Relaxed structures from a DFT study of these cases:
- an O vacancy with added 2 H near the interface of amorphous SiO2 on amorphous InGaZnO4
- an O vacancy near the interface of amorphous SiO2 on amorphous InGaZnO4

They can include metastable forms and reference structures, such as a clean host or a free molecule. Learned potentials proposed many of the starting structures, and made any amorphous part.

A periodic cell (Ga20H2In20O149Si35Zn20, charge +4), relaxed in HSE06:
246
Lattice="11 0 0 0 11 0 0 0 26.3236" pbc="T T T"
O 4.549 10.229 -0.001
O 6.568 4.546 0.084
Si 8.968 10.022 0.105
O 9.406 0.51 0.355
O 6.446 1.906 0.426
O 4.319 3.737 0.603
O 1.493 7.409 0.572
Ga 6.069 0.148 0.691
Zn 8.633 2.128 0.705
O 1.845 2.265 0.816
In 5.075 5.819 0.904
O 1.994 10.226 0.883
O 9.251 6.09 1.01
Zn 0.128 6.146 1.331
O 6.109 7.646 1.283
O 9.436 9.052 1.296
In 8.119 7.607 1.838
Zn 2.845 3.753 1.985
Ga 1.309 8.684 1.986
O 9.045 3.209 2.238
In 1.915 0.857 2.311
O 1.01 4.657 2.299
O 6.091 10.726 2.463
Zn 4.843 9.171 2.692
O 4.312 5.353 2.753
Ga 10.702 3.47 2.932
O 2.945 8.373 2.891
O 0.208 7.368 3.012
O 6.029 2.782 3.208
O 0.864 10.094 3.234
O 3.596 10.852 3.31
O 0.456 1.891 3.405
Zn 7.883 2.446 3.544
O 3.117 2.452 3.451
O 8.133 8.454 3.732
Ga 5.613 4.471 3.771
Zn 7.498 10.264 3.82
O 7.075 5.587 3.941
Zn 3.813 6.911 3.884
In 5.081 1.129 3.999
Zn 0.881 5.779 4.107
O 8.619 0.787 4.247
Ga 2.417 9.784 4.231
O 5.239 8.162 4.375
O 10.425 4.423 4.566
In 10.034 8.087 4.61
In 10.682 0.515 4.721
O 2.534 6.059 5.022
Zn 6.924 7.34 4.979
Ga 2.592 2.136 5.187
O 6.272 10.877 5.285
O 1.808 0.472 5.448
In 8.489 4.898 5.36
O 4.857 4.507 5.46
O 7.405 3.12 5.604
O 10.483 9.728 5.686
O 8.758 6.888 5.834
O 2.779 8.95 5.774
O 4.284 1.785 5.896
O 0.306 6.985 6.028
Zn 5.168 9.307 6.002
In 7.961 1.155 6.327
O 10.139 1.787 6.341
O 1.942 3.477 6.34
Ga 3.274 4.899 6.34
Zn 10.919 3.572 6.384
Ga 2.005 7.453 6.524
Ga 5.793 3.518 6.728
O 6.372 7.953 6.978
O 9.526 4.755 7.319
In 2.148 10.443 7.291
Ga 10.091 6.623 7.422
O 3.113 6.324 7.487
Ga 4.597 0.988 7.615
O 6.225 1.837 7.599
Zn 10.148 9.773 7.57
O 4.369 10.161 7.595
O 8.277 10.554 7.603
O 6.691 4.921 7.663
O 4.092 3.822 7.876
Ga 7.653 8.851 7.91
O 1.681 8.585 8.189
O 2.867 1.22 8.318
Zn 10.415 1.593 8.317
O 9.321 8.097 8.269
Ga 2.435 3 8.406
Zn 5.811 6.63 8.353
O 0.422 10.944 8.42
O 8.58 2.243 8.54
Ga 8.099 4.061 8.559
O 0.449 6.158 8.743
O 0.61 3.206 8.766
Ga 6.933 1.508 9.39
In 2.393 6.941 9.383
O 4.46 7.668 9.463
Ga 10.89 4.685 9.64
O 6.939 9.126 9.612
O 5.187 0.723 9.723
Zn 4.887 4.104 9.739
In 4.868 9.641 9.698
O 6.686 3.353 9.886
Zn 0.997 9.62 9.915
O 9.051 4.82 10.002
O 3.18 3.085 10.225
O 6.485 6.236 10.389
O 3.665 5.593 10.548
In 3.27 1.16 10.814
In 8.421 9.782 10.809
O 2.962 10.155 10.765
O 10.374 10.345 10.782
O 7.832 0.843 10.911
O 1.524 8.044 11.075
Ga 8.096 5.934 11.184
Ga 4.945 6.825 11.204
O 0.696 5.008 11.288
Zn 2.552 4.34 11.538
In 7.867 2.894 11.629
Ga 10.603 0.924 11.67
O 9.884 2.602 11.684
O 9.191 7.322 11.655
O 1.339 1.518 11.826
O 4.916 8.584 11.97
O 5.872 2.612 12.316
In 0.289 6.948 12.287
O 7.696 4.766 12.594
In 2.855 8.997 12.627
Zn 10.967 3.838 12.697
O 7.726 9.593 12.783
O 3.722 1.24 13.018
O 4.705 5.888 13.016
O 10.077 0.132 13.332
O 2.336 7.064 13.422
Zn 8.702 8.032 13.411
Ga 5.928 9.304 13.386
Si 5.241 1.662 13.496
O 2.554 4.374 13.452
O 6.071 0.269 13.588
Zn 8.044 0.402 13.553
O 10.463 5.529 13.601
In 5.952 4.348 13.674
O 10.594 8.494 13.746
In 1.858 1.468 13.825
Si 3.251 5.787 13.848
O 1.51 10.333 13.829
Si 10.935 10.008 14.135
O 6.801 7.723 14.218
O 8.475 2.085 14.365
O 0.207 2.649 14.38
O 4.296 9.365 14.406
O 5.235 2.699 14.719
Si 9.735 2.676 15.092
Si 10.044 5.633 15.136
O 3.745 5.783 15.4
O 8.877 6.76 15.353
O 6.657 5.362 15.486
Si 7.264 6.915 15.513
O 9.427 4.19 15.578
O 10.525 10.341 15.7
Si 4.313 9.861 15.947
O 0.316 6.058 16.016
H 6.983 4.737 16.143
O 5.655 10.716 16.218
O 3.014 10.812 16.237
O 8.126 0.08 16.641
O 10.079 1.847 16.616
Si 9.702 0.125 16.819
O 1.643 1.955 16.882
Si 3.865 5.33 16.942
O 6.867 7.628 16.873
O 4.376 8.639 16.992
O 4.464 3.848 17.077
Si 6.651 0.414 17.266
O 6.406 2.012 17.325
Si 2.633 0.772 17.485
Si 0.825 5.59 17.467
Si 0.329 2.568 17.621
O 2.398 5.392 17.583
O 0.153 4.123 17.682
Si 5.491 7.73 17.744
O 4.853 6.261 17.814
Si 5.042 2.638 17.95
O 3.949 1.451 18.052
O 10.188 10.727 18.279
O 0.335 6.664 18.543
O 1.78 10.992 18.607
O 6.489 10.84 18.751
O 0.134 1.957 19.077
O 5.973 8.334 19.145
Si 0.336 0.354 19.256
O 5.357 3.092 19.449
O 2.447 8.088 19.456
Si 1.073 7.29 19.83
Si 5.82 9.819 19.816
O 4.211 10.06 19.968
O 3.071 4.076 20.548
H 7.955 4.738 20.468
O 0.079 8.338 20.541
Si 3.295 8.883 20.603
Si 4.68 3.839 20.692
O 5.404 5.309 20.704
O 1.454 6.117 20.846
O 0.211 10.932 20.767
O 8.743 4.483 20.951
O 6.54 9.987 21.219
O 4.371 7.87 21.257
Si 0.579 9.538 21.515
Si 2.393 5.09 21.623
O 2.196 9.428 21.671
Si 4.932 6.458 21.762
O 4.843 2.963 22.026
Si 8.566 4.008 22.473
O 3.63 5.775 22.453
O 7.295 3.086 22.728
O 6.233 6.676 22.664
O 1.484 4.436 22.761
Si 6.654 10.372 22.799
O 8.66 7.928 22.934
O 10.779 9.509 22.885
O 9.87 3.22 22.996
O 5.984 0.822 23.08
Si 5.889 2.417 23.121
O 8.264 10.51 23.06
Si 7.61 6.839 23.45
O 8.386 5.354 23.467
Si 9.291 9.341 23.482
O 5.971 9.255 23.707
Si 1.577 4.738 24.337
Si 10.314 3.146 24.546
O 5.423 2.93 24.582
O 2.02 6.249 24.662
O 0.354 1.968 24.881
O 0.058 4.577 24.933
O 2.439 3.514 24.958
O 7.308 6.974 25.043
O 2.603 8.966 25.026
O 9.494 9.311 25.065
O 2.685 0.744 25.154
Si 1.851 2.1 25.534
O 8.986 3.242 25.463
Si 2.525 7.444 25.618
In 5.836 8.495 25.574
In 8.4 5.218 25.741
O 4.1 7.127 25.945
Si 2.942 10.316 25.888
Si 5.634 3.204 26.156
O 7.284 9.973 26.291

A periodic cell (Ga20H2In20O149Si35Zn20, charge +2), relaxed in HSE06:
246
Lattice="11 0 0 0 11 0 0 0 26.3236" pbc="T T T"
O 9.723 0.508 0.028
O 6.912 4.507 0.062
O 7.587 9.933 0.122
O 6.731 1.864 0.382
Zn 8.859 2.078 0.511
O 4.638 3.753 0.464
Zn 0.431 5.863 0.63
O 1.503 7.571 0.576
Ga 6.269 0.132 0.711
O 2.123 2.552 0.703
O 2.28 10.557 0.827
In 5.393 5.776 0.94
O 9.536 6.105 0.908
O 6.729 7.368 1.004
O 9.954 9.109 1.178
In 8.638 7.609 1.908
Zn 2.905 3.928 2.043
Ga 0.861 8.71 2.015
O 9.048 3.176 2.068
In 1.929 1.037 2.227
O 0.997 4.757 2.189
O 5.996 10.749 2.451
O 4.275 5.385 2.656
Ga 10.646 3.602 2.844
Zn 4.555 9.396 2.811
O 2.638 8.475 2.898
O 10.844 7.47 3.095
O 0.723 10.283 3.104
O 5.954 2.834 3.155
O 0.391 1.996 3.263
O 3.076 2.548 3.445
Zn 7.827 2.499 3.39
O 3.485 10.951 3.408
O 8.106 8.563 3.65
Ga 5.516 4.496 3.807
Zn 3.602 6.984 3.767
O 6.976 5.605 3.892
Zn 7.37 10.316 3.858
In 5.019 1.215 4.042
Zn 0.699 5.91 3.984
O 8.514 0.867 4.207
Ga 2.18 9.894 4.211
O 5.086 8.187 4.277
O 10.28 4.505 4.468
In 10.594 0.645 4.65
In 9.868 8.187 4.817
O 2.36 6.126 4.934
Zn 6.785 7.389 4.859
Ga 2.53 2.215 5.197
O 6.119 10.879 5.259
O 1.695 0.575 5.399
In 8.348 4.944 5.392
O 4.716 4.591 5.456
O 7.233 3.175 5.571
O 2.606 9.028 5.738
O 10.561 9.851 5.696
O 8.523 6.955 5.817
O 4.228 1.9 5.908
Zn 5.006 9.313 5.999
O 0.145 7.016 6.092
O 1.819 3.578 6.243
O 10.066 1.876 6.301
Zn 10.833 3.665 6.348
Ga 3.104 4.991 6.299
In 7.9 1.292 6.359
Ga 1.842 7.551 6.541
Ga 5.602 3.542 6.751
O 6.201 7.973 6.963
O 9.421 4.805 7.276
In 1.976 10.504 7.278
O 2.954 6.401 7.449
O 8.178 10.52 7.38
Ga 9.998 6.629 7.531
O 6.097 1.857 7.611
Zn 10.035 9.842 7.581
O 4.218 10.175 7.586
Ga 4.473 0.993 7.665
O 6.567 4.928 7.667
O 3.95 3.91 7.9
Ga 7.508 8.882 7.868
O 2.709 1.288 8.161
O 9.196 8.144 8.232
O 1.541 8.637 8.192
Zn 10.324 1.672 8.352
O 8.451 2.256 8.443
Zn 5.699 6.654 8.398
O 0.282 0.001 8.457
Ga 2.361 3.035 8.485
Ga 7.94 4.059 8.606
O 0.529 3.272 8.744
O 0.351 6.175 8.789
Ga 6.763 1.53 9.412
In 2.282 6.992 9.41
O 4.34 7.669 9.501
O 6.841 9.195 9.571
O 4.994 0.751 9.695
Ga 10.776 4.696 9.678
In 4.738 9.65 9.729
Zn 4.792 4.112 9.825
O 6.591 3.35 9.931
O 8.941 4.908 9.929
Zn 0.901 9.675 10.006
O 3.093 3.036 10.266
O 6.326 6.207 10.418
O 3.506 5.581 10.573
O 7.647 0.781 10.835
O 2.846 10.159 10.771
In 8.34 9.761 10.861
O 10.303 10.39 10.893
In 3.162 1.152 11.053
O 1.387 8.026 11.098
Ga 7.953 5.891 11.214
O 0.542 5.003 11.333
Ga 4.799 6.771 11.301
O 9.783 2.527 11.464
Zn 2.372 4.316 11.54
O 9.016 7.311 11.675
In 7.752 2.714 11.795
Ga 10.606 0.924 11.899
O 1.301 1.614 12.042
O 4.77 8.527 12.048
O 5.747 2.55 12.384
In 0.136 6.953 12.361
Zn 10.578 3.873 12.623
O 7.621 4.68 12.568
In 2.711 8.947 12.722
O 7.583 9.538 12.772
O 3.638 1.191 13.12
O 4.604 5.756 13.065
O 2.217 6.897 13.382
O 9.964 0.078 13.484
O 2.499 4.21 13.478
Zn 8.54 7.979 13.508
Ga 5.793 9.235 13.501
Si 5.158 1.586 13.574
O 10.24 5.54 13.646
O 5.962 0.174 13.687
Zn 7.941 0.254 13.708
O 10.42 8.421 13.768
O 1.404 10.143 13.796
In 6 4.275 13.892
Si 3.158 5.671 13.879
In 1.933 2.112 14.034
O 8.258 2.146 14.017
O 10.891 2.745 14.172
Si 10.876 9.909 14.212
O 6.743 7.846 14.431
O 4.141 9.232 14.505
O 5.182 2.584 14.818
Si 9.492 2.601 14.979
Si 9.795 5.495 15.191
O 6.386 5.383 15.516
O 3.475 5.709 15.471
O 8.717 6.682 15.486
O 9.12 4.075 15.559
Si 7.073 6.791 15.632
O 10.444 10.105 15.793
O 2.048 1.997 16.027
O 0.119 5.691 16.091
Si 4.117 9.704 16.057
O 9.74 1.634 16.252
O 5.426 10.625 16.297
O 2.802 10.516 16.483
O 7.952 10.807 16.528
Si 9.55 0.096 16.695
O 4.468 3.785 17.033
Si 3.665 5.163 16.972
Si 2.496 0.968 17.141
O 6.708 7.441 17.072
O 4.265 8.477 17.088
Si 6.554 0.205 17.26
O 6.361 1.809 17.456
O 2.181 4.959 17.611
Si 0.672 5.526 17.574
Si 4.977 2.542 17.87
Si 5.303 7.525 17.858
O 3.82 1.44 17.978
O 4.506 6.13 17.976
O 0.673 7.027 18.215
O 1.396 0.773 18.314
H 8.55 3.257 18.334
O 9.913 10.968 18.263
O 10.713 4.591 18.482
O 6.471 10.553 18.743
Si 0.044 0.716 19.144
Si 9.725 3.523 19.155
O 5.718 8.085 19.338
O 5.252 3.134 19.41
O 10.541 2.194 19.585
Si 1.264 7.378 19.645
O 2.691 8.132 19.644
Si 5.891 9.606 19.892
O 1.545 5.921 20.355
O 4.392 10.002 20.409
O 0.254 8.269 20.524
O 0.241 10.935 20.542
O 2.813 3.452 20.595
O 9.186 4.119 20.608
Si 4.449 3.513 20.698
Si 3.358 8.889 20.915
O 4.233 5.265 21.04
Si 2.483 4.947 21.134
O 6.79 9.743 21.216
Si 0.603 9.615 21.373
O 2.179 9.592 21.75
O 4.044 7.727 21.859
O 5.052 2.952 22.045
Si 8.796 3.921 22.124
O 6.455 6.522 22.099
Si 4.864 6.404 22.184
H 10.784 2.712 22.404
O 7.629 2.879 22.427
O 2.08 4.982 22.671
O 8.759 7.912 22.707
O 10.798 9.593 22.748
Si 6.784 10.255 22.759
O 6.114 0.735 22.917
O 10.249 3.354 22.894
O 8.597 5.296 22.927
Si 6.203 2.326 23.016
Si 7.758 6.716 23.07
O 8.354 10.491 23.112
Si 9.373 9.273 23.389
O 4.43 5.675 23.565
O 6.122 9.147 23.707
Si 2.942 5.155 24.042
O 5.913 2.899 24.484
Si 10.598 3.469 24.647
O 7.399 6.737 24.641
O 0.753 2.371 24.749
O 2.933 3.715 24.745
O 2.329 6.386 24.867
O 9.563 9.113 24.974
O 3.007 0.974 25.056
O 10.908 4.962 25.114
O 2.808 9.124 25.093
O 9.119 3.2 25.209
Si 2.258 2.382 25.433
In 8.64 5.301 25.641
In 6.16 8.43 25.61
Si 2.73 7.66 25.812
Si 3.21 10.535 25.853
Si 5.981 3.197 26.092
O 4.832 10.335 26.167
O 4.275 7.338 26.283
Si 9.271 10.004 26.319

A periodic cell (Ga20H2In20O149Si35Zn20), relaxed in HSE06:
246
Lattice="11 0 0 0 11 0 0 0 26.3236" pbc="T T T"
O 6.903 4.544 0.01
Si 9.31 10.062 0.075
O 7.621 9.961 0.171
O 9.764 0.539 0.342
O 6.73 1.891 0.413
O 1.552 7.501 0.54
Zn 8.864 2.144 0.553
O 4.667 3.76 0.55
Zn 0.441 5.799 0.572
Ga 6.281 0.153 0.718
O 2.177 2.499 0.723
O 2.169 10.46 0.822
In 5.414 5.795 0.919
O 9.535 6.059 0.947
O 6.666 7.45 1.109
O 9.996 9.055 1.172
In 8.632 7.593 1.869
Ga 0.921 8.714 1.93
Zn 3.003 3.875 1.975
In 1.917 1.006 2.202
O 9.067 3.206 2.152
O 1.049 4.732 2.184
O 6.041 10.773 2.477
O 4.322 5.401 2.672
Zn 4.608 9.382 2.747
Ga 10.694 3.601 2.855
O 2.713 8.462 2.858
O 10.956 7.476 3.089
O 0.747 10.251 3.121
O 5.994 2.829 3.194
O 0.443 1.998 3.306
O 3.124 2.532 3.44
Zn 7.859 2.483 3.429
O 3.509 10.935 3.367
O 8.161 8.548 3.645
Ga 5.548 4.5 3.801
Zn 3.66 6.984 3.756
O 7.012 5.602 3.919
Zn 0.797 5.899 3.898
Zn 7.41 10.299 3.85
In 5.036 1.197 4.025
O 8.549 0.845 4.231
Ga 2.231 9.851 4.17
O 5.136 8.207 4.28
O 10.352 4.514 4.489
In 10.631 0.621 4.65
Zn 6.839 7.393 4.846
In 9.943 8.165 4.776
O 2.41 6.132 4.941
Ga 2.551 2.2 5.172
O 6.169 10.886 5.27
O 1.726 0.558 5.399
In 8.409 4.939 5.371
O 4.753 4.575 5.46
O 7.286 3.173 5.601
O 2.62 9.014 5.722
O 10.537 9.842 5.713
O 8.582 6.952 5.819
O 4.244 1.872 5.904
Zn 5.06 9.315 5.989
O 0.181 7.019 6.105
O 10.098 1.864 6.304
O 1.859 3.558 6.255
Zn 10.865 3.656 6.332
Ga 3.142 4.977 6.293
In 7.921 1.262 6.353
Ga 1.882 7.528 6.527
Ga 5.645 3.534 6.749
O 6.233 7.962 6.975
O 9.444 4.793 7.282
In 1.993 10.489 7.26
O 2.983 6.378 7.455
Ga 10.008 6.63 7.509
O 8.175 10.529 7.455
Ga 4.492 0.98 7.649
O 6.119 1.845 7.607
Zn 10.038 9.832 7.593
O 4.243 10.158 7.571
O 6.58 4.921 7.688
O 3.983 3.89 7.899
Ga 7.525 8.868 7.9
O 2.731 1.266 8.176
O 1.579 8.627 8.189
Zn 10.349 1.661 8.34
O 9.213 8.132 8.252
O 8.475 2.241 8.447
Zn 5.707 6.641 8.404
Ga 2.381 3.023 8.458
O 0.305 10.986 8.453
Ga 7.961 4.042 8.603
O 0.549 3.263 8.74
O 0.36 6.171 8.786
Ga 6.794 1.502 9.4
In 2.288 6.979 9.408
O 4.349 7.652 9.505
O 6.845 9.144 9.605
O 5.016 0.727 9.681
Ga 10.781 4.689 9.663
In 4.745 9.632 9.719
Zn 4.814 4.092 9.822
O 6.612 3.32 9.93
O 8.947 4.899 9.928
Zn 0.913 9.657 9.996
O 3.105 3.024 10.252
O 6.309 6.164 10.435
O 3.5 5.566 10.568
O 7.656 0.743 10.831
O 2.851 10.134 10.754
In 8.339 9.721 10.904
O 10.301 10.361 10.873
In 3.154 1.131 11.012
O 1.387 8.006 11.102
Ga 7.943 5.853 11.221
O 0.534 4.982 11.326
Ga 4.787 6.746 11.316
O 9.774 2.509 11.455
Zn 2.368 4.295 11.524
O 8.996 7.28 11.686
In 7.746 2.669 11.808
Ga 10.591 0.901 11.877
O 1.289 1.588 12.007
O 4.752 8.498 12.064
O 5.734 2.509 12.358
In 0.134 6.924 12.361
Zn 10.574 3.849 12.623
O 7.612 4.642 12.572
In 2.7 8.923 12.738
O 7.576 9.502 12.815
O 3.623 1.147 13.076
O 4.581 5.717 13.067
O 9.938 0.05 13.449
O 2.205 6.865 13.387
Si 5.133 1.552 13.548
O 2.471 4.177 13.456
Zn 8.52 7.922 13.535
Ga 5.762 9.205 13.529
O 5.939 0.143 13.677
O 10.257 5.51 13.657
O 10.409 8.396 13.739
Zn 7.917 0.213 13.773
O 1.377 10.131 13.778
In 5.977 4.238 13.89
Si 3.135 5.628 13.89
In 1.924 2.072 14.005
O 8.24 2.113 14.015
O 10.872 2.699 14.156
Si 10.848 9.886 14.187
O 6.681 7.786 14.413
O 4.098 9.215 14.521
O 5.138 2.558 14.782
Si 9.479 2.568 14.978
Si 9.782 5.472 15.199
O 8.677 6.658 15.427
O 9.11 4.046 15.541
O 6.379 5.324 15.515
O 3.447 5.639 15.475
Si 7.03 6.747 15.624
O 10.384 10.063 15.753
O 2.095 1.986 15.977
O 0.059 5.702 16.139
Si 4.072 9.686 16.085
O 9.72 1.587 16.237
O 5.39 10.599 16.285
O 2.754 10.497 16.508
O 7.904 10.796 16.488
Si 9.508 0.05 16.683
Si 3.613 5.115 17.001
Si 2.467 0.976 17.141
O 4.401 3.731 17.066
O 6.677 7.408 17.051
O 4.245 8.458 17.104
Si 6.509 0.188 17.261
O 6.305 1.782 17.436
O 2.118 4.957 17.612
Si 0.602 5.508 17.636
O 4.483 6.104 17.945
Si 5.283 7.493 17.872
O 3.781 1.4 18.001
Si 4.942 2.517 17.951
O 1.279 0.886 18.228
O 9.886 10.864 18.23
O 0.578 6.985 18.303
H 8.378 3.448 18.416
O 10.652 4.527 18.491
O 6.455 10.518 18.732
Si 10.956 0.725 19.104
Si 9.583 3.566 19.234
O 5.748 8.058 19.326
O 5.285 3.075 19.438
O 10.274 2.129 19.49
O 2.61 8.023 19.67
Si 1.163 7.299 19.762
Si 5.859 9.584 19.898
O 4.33 9.926 20.326
O 2.981 3.76 20.508
O 1.328 5.899 20.529
O 0.29 10.957 20.471
O 0.187 8.31 20.561
Si 4.581 3.773 20.695
O 9.133 4.181 20.688
O 5.017 5.328 20.858
Si 3.334 8.795 20.898
H 0.597 3.519 20.998
Si 1.676 4.461 21.16
O 6.721 9.768 21.239
Si 0.616 9.662 21.355
O 2.186 9.56 21.735
O 4.068 7.677 21.819
O 4.979 2.985 22.046
Si 4.972 6.37 22.085
Si 8.853 3.95 22.251
O 6.492 6.832 22.328
O 7.576 2.998 22.493
O 1.94 4.772 22.724
O 10.827 9.758 22.739
O 8.87 7.998 22.815
Si 6.764 10.339 22.768
O 6.101 0.811 22.888
Si 6.147 2.411 22.991
O 10.192 3.406 22.974
O 8.561 5.371 23.037
O 8.345 10.568 23.08
Si 7.832 6.832 23.186
O 4.393 5.572 23.397
Si 9.42 9.418 23.401
O 6.112 9.313 23.807
Si 2.935 5.067 23.934
O 5.839 2.885 24.513
Si 10.579 3.445 24.554
O 0.745 2.363 24.822
O 2.982 3.688 24.796
O 2.375 6.335 24.786
O 7.529 6.885 24.786
O 9.655 9.342 24.988
O 2.987 0.924 25.102
O 2.833 9.085 25.087
O 10.898 4.932 25.153
O 9.141 3.178 25.291
Si 2.253 2.365 25.429
In 8.703 5.269 25.601
In 6.189 8.444 25.621
Si 2.759 7.587 25.74
Si 3.174 10.486 25.881
Si 5.975 3.212 26.088
O 4.31 7.298 26.223
O 4.782 10.316 26.313

A periodic cell (Ga20In20O149Si35Zn20, charge +2), relaxed in r2SCAN:
244
Lattice="11 0 0 0 11 0 0 0 26.3236" pbc="T T T"
O 7.308 9.932 0.007
O 4.567 10.2 0.07
Si 8.993 9.992 0.165
O 6.48 1.887 0.442
O 9.397 0.46 0.581
O 1.499 7.378 0.57
Ga 6.108 0.13 0.72
O 4.342 3.698 0.678
Zn 8.636 2.116 0.762
O 1.875 2.267 0.855
In 5.103 5.789 0.893
O 1.982 10.207 0.898
O 9.246 6.006 1.019
Zn 0.125 6.107 1.307
O 6.093 7.651 1.337
O 9.49 8.936 1.279
In 8.126 7.528 1.862
Zn 2.863 3.748 2.015
Ga 1.307 8.653 1.984
In 1.937 0.841 2.332
O 9.048 3.21 2.301
O 1.036 4.644 2.31
O 6.137 10.705 2.497
Zn 4.922 9.089 2.628
O 4.338 5.343 2.765
O 2.976 8.34 2.868
Ga 10.722 3.457 2.951
O 0.225 7.332 3.006
O 6.069 2.763 3.206
O 0.886 10.054 3.269
O 3.633 10.829 3.285
O 0.485 1.88 3.432
O 3.167 2.45 3.486
Zn 7.914 2.401 3.59
O 8.158 8.435 3.747
Ga 5.652 4.457 3.763
O 7.117 5.589 3.922
Zn 3.855 6.896 3.886
Zn 7.526 10.238 3.855
In 5.114 1.103 4.009
Zn 0.91 5.763 4.11
Ga 2.482 9.736 4.205
O 8.659 0.747 4.288
O 5.275 8.148 4.375
O 10.467 4.41 4.593
In 10.07 8.082 4.616
In 10.732 0.492 4.762
O 2.568 6.045 5.013
Zn 6.951 7.326 5.005
Ga 2.655 2.137 5.224
O 6.297 10.849 5.319
In 8.511 4.872 5.374
O 1.871 0.472 5.458
O 4.909 4.512 5.46
O 7.426 3.086 5.611
O 10.557 9.696 5.737
O 2.854 8.929 5.765
O 4.36 1.797 5.941
O 8.781 6.876 5.856
O 0.336 6.949 6.016
Zn 5.18 9.282 6.014
Ga 3.327 4.908 6.344
In 7.998 1.135 6.377
O 10.177 1.784 6.372
O 1.987 3.48 6.368
Zn 10.961 3.566 6.415
Ga 2.03 7.446 6.516
Ga 5.811 3.482 6.741
O 6.389 7.922 6.983
O 9.548 4.718 7.326
In 2.216 10.432 7.292
Ga 10.115 6.593 7.426
O 3.175 6.343 7.475
Zn 10.214 9.735 7.627
O 4.417 10.142 7.626
O 8.341 10.511 7.611
Ga 4.678 0.966 7.677
O 6.296 1.829 7.665
O 6.723 4.899 7.667
O 4.147 3.84 7.888
Ga 7.681 8.82 7.917
O 1.671 8.569 8.149
O 2.928 1.226 8.339
Zn 10.463 1.582 8.349
O 9.354 8.065 8.303
Ga 2.483 3.017 8.41
Zn 5.795 6.603 8.364
O 0.489 10.958 8.405
O 8.636 2.214 8.607
Ga 8.113 4.042 8.604
O 0.487 6.114 8.705
O 0.648 3.197 8.779
In 2.396 6.939 9.38
Ga 7.014 1.486 9.512
O 4.464 7.654 9.462
O 6.986 9.104 9.621
Ga 10.895 4.671 9.657
O 5.259 0.703 9.771
Zn 4.953 4.119 9.775
In 4.923 9.61 9.771
O 6.739 3.341 9.945
Zn 1.049 9.661 9.916
O 9.059 4.907 9.982
O 3.237 3.091 10.218
O 6.447 6.194 10.377
O 3.647 5.578 10.519
O 2.962 10.137 10.717
O 10.404 10.372 10.71
In 3.248 1.148 10.776
In 8.53 9.579 10.855
O 1.503 8.066 11.04
O 7.935 0.831 11.059
Ga 8.066 5.959 11.199
Ga 4.92 6.78 11.247
O 0.72 5.059 11.27
Zn 2.557 4.319 11.513
Ga 10.555 0.99 11.581
O 9.94 2.723 11.588
O 9.13 7.412 11.618
O 1.322 1.531 11.763
In 7.9 2.957 11.771
O 4.904 8.576 11.949
In 0.269 6.985 12.28
O 5.896 2.667 12.403
O 7.682 4.85 12.638
In 2.838 9.01 12.627
Zn 0.04 3.892 12.716
O 7.717 9.559 12.779
O 3.701 1.206 12.928
O 4.638 5.801 12.981
O 10.043 0.179 13.231
Zn 7.991 0.44 13.294
O 2.431 4.34 13.424
O 2.292 7.043 13.369
Ga 5.907 9.295 13.403
O 6.032 0.255 13.531
Si 5.192 1.65 13.488
Zn 8.638 7.991 13.498
O 10.416 5.576 13.571
O 10.556 8.532 13.677
In 1.856 1.509 13.787
Si 3.189 5.748 13.81
O 1.475 10.361 13.759
In 5.969 4.339 13.9
Si 10.891 10.055 14.046
O 8.43 2.132 14.191
O 6.687 7.737 14.173
O 0.162 2.649 14.326
O 4.214 9.385 14.37
O 5.039 2.618 14.749
Si 9.667 2.694 15.008
Si 9.928 5.668 15.102
O 8.744 6.789 15.254
O 3.638 5.77 15.36
O 9.375 4.196 15.499
O 6.506 5.373 15.539
Si 7.077 6.842 15.479
O 10.482 10.382 15.607
Si 4.231 9.902 15.913
O 0.176 6.115 16.017
O 5.602 10.714 16.161
O 2.962 10.918 16.155
O 10.003 1.866 16.537
O 8.071 0.082 16.563
Si 9.644 0.14 16.735
O 6.735 7.71 16.791
O 1.584 2.031 16.852
Si 3.796 5.337 16.91
O 4.244 8.705 16.986
O 4.38 3.859 17.059
Si 6.602 0.418 17.207
O 6.364 2.011 17.249
Si 2.599 0.855 17.439
Si 0.734 5.618 17.446
O 2.303 5.37 17.517
Si 0.238 2.606 17.576
O 0.038 4.158 17.661
Si 5.389 7.768 17.699
O 4.711 6.321 17.788
Si 5.04 2.68 17.912
O 3.921 1.493 18.038
O 10.151 10.711 18.181
O 1.747 0.027 18.536
O 0.33 6.705 18.547
O 6.457 10.845 18.7
O 0.047 1.949 19.013
O 5.865 8.357 19.114
Si 0.284 0.348 19.171
O 5.412 3.14 19.393
O 2.444 8.114 19.503
Si 5.783 9.843 19.784
Si 1.094 7.259 19.855
O 4.181 10.133 19.977
O 3.191 4.02 20.595
Si 4.84 3.952 20.644
O 5.345 5.502 20.567
O 0.092 8.26 20.63
Si 3.279 8.952 20.634
O 0.138 10.886 20.668
O 1.518 6.034 20.789
O 8.3 4.289 21.012
O 6.537 9.97 21.184
O 4.359 7.987 21.349
Si 0.544 9.552 21.501
Si 2.478 5.056 21.617
Si 4.947 6.542 21.741
O 2.163 9.519 21.679
O 5.149 3.201 22.027
Si 8.52 3.93 22.477
O 3.666 5.82 22.453
O 6.243 6.708 22.673
O 1.562 4.41 22.766
Si 6.6 10.405 22.76
O 5.91 0.858 22.947
O 10.738 9.603 22.869
O 9.905 3.216 23.045
O 8.653 7.974 22.974
O 8.202 10.548 23.083
Si 5.944 2.445 23.197
O 7.426 3.018 23.302
Si 7.639 6.819 23.442
O 8.446 5.373 23.516
Si 9.262 9.402 23.492
O 5.884 9.336 23.709
Si 1.615 4.733 24.336
O 5.235 2.777 24.636
Si 10.354 3.135 24.572
O 2.049 6.256 24.643
O 0.407 1.953 24.914
O 2.483 3.529 25.004
O 0.11 4.576 24.956
O 2.629 8.963 25.047
O 7.303 6.996 25.051
O 9.531 9.416 25.072
O 2.737 0.745 25.205
In 5.849 8.488 25.545
Si 1.897 2.107 25.566
O 9.1 3.216 25.592
Si 2.544 7.431 25.619
In 8.416 5.181 25.679
Si 2.966 10.306 25.922
O 4.119 7.117 25.958
Si 5.611 3.152 26.153
O 6.551 4.511 26.318
